{"formula": "half-Heusler NbIrSn", "xc": "RPA@r2SCAN", "formation enthalpy [eV atom⁻¹]": -0.6}
{"formula": "Ca2Rh3Cu2B4", "sg": "Fmmm", "xc": "SevenNet-0 (machine-learned potential)", "softest optical mode frequency at q = 0 (negative if unstable) [1/cm]": 71.97}
{"formula": "TaAu", "sg": "Cmcm", "case": "on the lattice of TaPt", "xc": "HSE", "calculated electronic band gap [eV]": 0.0}
{"formula": "V4PtZn", "sg": "P4/mmm", "xc": "rSCAN", "remark": "doubtful: it includes the strain energy of another functional's geometry", "formation enthalpy [eV atom⁻¹]": -0.2}
{"formula": "Ca2AgGaTe4", "sg": "I-42m", "xc": "GGA-PBEsol", "remark": "doubtful", "static relative permittivity": 9}
{"formula": "HgTe", "sg": "F-43m", "xc": "MN15", "calculated minimum direct energy gap [eV]": 0.907, "experiment": "band gap = 0.0 eV (300 K)"}
{"formula": "BaSrS2O6", "sg": "R-3", "xc": "HSE", "bulk modulus [GPa]": 47}
{"formula": "Ni2PbO4", "sg": "Fd-3m", "xc": "PBEsol+DMFT", "max. long-lived d moment (PM state) [μB]": 1.832, "largest equal-time local magnetic moment of any d shell [μB]": 1.883}
{"formula": "GaAl2P2Sb", "sg": "I-4m2", "case": "+1% biaxial strain in the (001) plane", "xc": "GGA-PBEsol", "remark": "without LO-TO splitting", "highest optical phonon frequency at Γ [1/cm]": 405}
{"formula": "VSnS2Se2", "sg": "P-3m1", "case": "+2% biaxial strain in the (0001) plane", "xc": "PBEsol+DMFT", "max. long-lived d moment (PM state) [μB]": 1.091, "largest equal-time local magnetic moment of any d shell [μB]": 2.027, "quasiparticle mass enhancement 1/Z": 2.026}
{"formula": "RuNiGe2", "sg": "Fm-3m", "xc": "GGA-PBEsol", "electronic DOS in a window of about ±0.2 eV centered on the Fermi energy [states/eV per atom]": 0.891, "mean Fermi speed [10⁵ m/s]": 3.697, "elastic stiffness constant C11 [GPa]": 185.7, "elastic stiffness constant C12 [GPa]": 192.3, "elastic stiffness constant C44 [GPa]": 17.70}
{"formula": "Pb3Ge5", "sg": "Amm2", "case": "+2.25% biaxial strain in the (010) plane", "xc": "GGA-PBEsol", "remark": "without LO-TO splitting", "highest optical phonon frequency at Γ [1/cm]": 239}
{"formula": "ordered Sn0.125Ge0.875", "sg": "I-42m", "xc": "r²SCAN", "formation enthalpy [eV atom⁻¹]": 0.0}
{"formula": "ordered Hf0.5Ti0.5Ru", "sg": "Fm-3m", "xc": "GGA-PBEsol", "softest optical mode frequency at q = 0 (negative if unstable) [1/cm]": 180.1}
{"formula": "Cu2InAlO4", "sg": "C2/m", "xc": "GGA-PBEsol", "average volume per atom [Å³/atom]": 12}
{"formula": "monoclinic Cu2SiS3", "sg": "Cc", "case": "-1.5% biaxial strain in the (001) plane", "xc": "r²SCAN", "maximum first-shell Si–neighbour separation r_max [Å]": 2.250, "(001) out-of-plane strain [%]": 1.055}
{"formula": "Ir2CoAl3", "sg": "P4/mmm", "xc": "HSE", "calculated electronic band gap [eV]": 0.0}
{"formula": "Au2HgSiS2Se2", "sg": "Fmm2", "xc": "r2SCAN+SOC", "formation enthalpy [eV atom⁻¹]": -0.2}
{"formula": "AlSiS", "sg": "R-3m", "xc": "r2SCAN+rVV10", "remark": "doubtful", "lattice contribution to the c-axis thermal conductivity at 300 K [W/m-K]": 3.474}
{"formula": "rock-salt KBr", "sg": "Fm-3m", "xc": "HSE06+BSE", "Eb (lowest direct exciton) [eV]": 1.038, "excitation energy of the lowest-lying bright excitonic state [eV]": 4.573, "589 nm refractive index with excitonic contributions included": 1.778, "experiment": "exciton binding energy = 0.7 eV, refractive index = 1.5 (rounded value)"}
{"formula": "ScAl2F9", "sg": "P-3m1", "xc": "EV93", "ε∞ (isotropic average)": 1.988, "orientationally averaged refractive index in the long-wavelength limit": 1.410, "birefringence n∥ − n⊥ relative to the optic axis": 0.006}
{"formula": "MgIrCuAl", "sg": "F-43m", "xc": "HSE", "softest optical mode frequency at q = 0 (negative if unstable) [1/cm]": 122.9}
{"formula": "BaWSe4", "sg": "I41/amd", "xc": "r²SCAN", "remark": "doubtful", "static relative permittivity": 10}
{"formula": "WGe2", "sg": "I4/mmm", "case": "+2% biaxial strain in the (001) plane", "xc": "HSE", "remark": "without LO-TO splitting", "highest optical phonon frequency at Γ [1/cm]": 282}